First-principles data

According to r2SCAN, an O atom (bonded to 1 Ga and 2 Zn; to 1 In, 1 Ga and 2 Zn without the defect; 3.61 Å from the defect) at interstitial H (charge -1; as a hydroxyl; nearest metals Ga at 2.3 Å, Zn at 2.5 Å, Ga at 2.7 Å, Ga at 2.8 Å and Zn at 3.0 Å) in low-density a-InGaZnO4 (ρ = 4.75 g/cm³) (remark: not checked against measurements; a learned potential made the glass; it may ionize in a larger cell; metals trap two of the electrons, and in HSE06 such forms are almost never as stable as charge +1; includes a lasting rearrangement of the glass; without the cell's charged background, about 0.2 eV higher per unit of positive charge; with the core hole its sign may differ) has an initial-state O 1s binding-energy shift (relative to its element's mean in the defect-free film) of -0.76 eV and an initial-state O 1s binding-energy shift (relative to the same atom without the defect) of -0.54 eV.

According to RPBE//r²SCAN+rVV10, the etch step (*O)3SiCl + Cl2(g) → (*O)2SiCl2 + *OCl (Cl2 breaking the Si-O back bond) on OH-terminated SiO2(101) (α-cristobalite, single silanols, 4.9 OH nm⁻²) (1.63 nm² cell) (remark: r2SCAN+rVV10 missed its lab check on barriers; a lower path may exist) has an activation barrier (from the adsorbed state) of 3.07 eV, a transition-state energy (relative to the separated reactants) of 3.17 eV, a reverse barrier of 0.27 eV and an overall barrier (largest rise from any state to a later one) of 3.17 eV.